formula; space group; case; functional; remark; Voronoi atomic spin population ρ [electrons]
4H-carborundum; -; O_{C}–V_{Si} complex, 4H polytype, charge -1, spin 1/2, on the hexagonal site of C and the quasi-cubic site of Si, about C1 symmetry, nucleus: Si with 4 C at 1.84 to 1.90 Å, 1.84 Å from the atom with the most spin; PBEsol on HSE06 geometries; -; 0.017
diamond cubic Si; Fd-3m; interstitial Re, charge -1, spin 1, about Td symmetry, nucleus: Si with 4 Si at 2.35 to 2.38 Å and 1 Re at 2.71 Å, 2.71 Å from the atom with the most spin, mean of 6 alike; PBEsol on HSE06 geometries; sensitive to the k-mesh; 0.020